DFT results

W(110)–amorphous SiO₂–W(110) junction with O added at an areal density of 1.8 nm⁻², W atom (bonded to 1 O at 2.16 Å and 8 W at 2.63 to 3.20 Å; 3.2 Å from the defect's centre; in the electrode's outer plane) at a W vacancy (in the electrode's outer plane) in a stack by PBEsol ΔSCF on r2SCAN geometries (remark: atoms' shifts narrowly missed their lab check; one small model of the interface; the stack has a lower, rebuilt form) -> core-level W 4f7/2 binding energy (from the Fermi level, calibrated to one measured line) 30.98 eV, core-level W 4f binding-energy shift (relative to the mean line inside the electrode without the defect) -0.17 eV, initial-state part of the W 4f shift (relative to the mean line inside the electrode without the defect) -0.04 eV, final-state (screening) part of the W 4f shift (relative to the mean line inside the electrode without the defect) -0.13 eV
bare W(110) slab, surface W atom (bonded to H and 10 W, and to C of the adsorbate; level with the adsorbate-free surface's top heavy atom; one of 4 alike) beside the adsorbed product of the step ZnEt* → Zn* + Et* (earlier: ZnEt2 dissociates at its bond to Et), surface coverage 0.88 nm⁻² by r2SCAN ΔSCF on r2SCAN+rVV10 geometries (remark: its lab check passed, but had no case like this; the product may have lower forms) -> core-level W 4f7/2 binding energy (from the Fermi level, calibrated to one measured line) 31.22 eV, core-level W 4f7/2 binding-energy shift (relative to the substrate's own line) -0.17 eV, initial-state part of the W 4f7/2 shift (relative to the substrate's own line) -0.02 eV, final-state (screening) part of the W 4f7/2 shift (relative to the substrate's own line) -0.15 eV
clean TiN(100) surface, W atom (in Cl4W; bonded to 4 Cl, and to N and Ti of the surface) of reacted WCl6 (split into Cl4W (on N and Ti) and 2 × Cl (on Ti)), surface coverage 0.86 nm⁻² by RPBE ΔSCF on r2SCAN+rVV10 geometries (remark: its lab check passed, but had no case like this; its calibration, in a metal, may not carry over; other products may be lower; less sure for a transition metal in a compound) -> core-level W 4f7/2 binding energy (from the Fermi level, calibrated to one measured line) 31.88 eV